{"formula": "CuF₆Mo", "sg": "P1̄, triclinic", "case": "(011)-oriented surface, a half layer of Cu termination above F, from the bulk band edges", "xc": "HSE06", "valence band maximum below the vacuum level [eV]": 7.77}
{"formula": "δ-yttrium pyrosilicate", "sg": "Pnma, orthorhombic", "case": "(100)-oriented surface, 2 O termination above Si, from the bulk band edges", "xc": "HSE06", "valence band maximum below the vacuum level [eV]": 9.15}
{"formula": "As₂BaIn₂", "sg": "P2/m, monoclinic", "case": "(001)-oriented surface, In termination above As, from the bulk band edges", "xc": "r2SCAN+rVV10", "valence band maximum below the vacuum level [eV]": 3.43}
{"formula": "AlPSSe₃", "sg": "P1, triclinic", "case": "(001)-oriented surface, a half layer of P termination above 2 Se, from the bulk band edges", "xc": "HSE06", "valence band maximum below the vacuum level [eV]": 6.54}
{"formula": "AgAuF4", "sg": "I4/mcm", "case": "(112) surface, ending in F over 2 F, from the bulk band edges", "xc": "HSE06", "valence band maximum below the vacuum level [eV]": 8.47}
{"formula": "2H delafossite AlAuO₂", "case": "(101̄0)-oriented surface, AuO₂ termination above 2 Al, from the bulk band edges", "xc": "HSE06", "valence band maximum below the vacuum level [eV]": 5.52}
{"formula": "CoNa₃O₃", "sg": "P1̄, triclinic", "case": "(001)-oriented surface, Na termination above O, from the bulk band edges", "xc": "r2SCAN+U", "valence band maximum below the vacuum level [eV]": 3.63}
{"formula": "barium aluminate (BaAl₂O₄)", "sg": "P2₁2₁2₁, orthorhombic", "case": "(010)-oriented surface, 2 Al termination above 2 O, from the bulk band edges", "xc": "r²SCAN", "valence band maximum below the vacuum level [eV]": 6.61}